Calculated properties

Q: What does PBEsol give for Fe5Co3(100) (I4/mmm) (9.9-Å-thick slab)?
A: The N(E) within ~0.2 eV of EF is 0.683 states/eV per atom and the largest single-site spin moment (m_max) is 2.838 μ_B.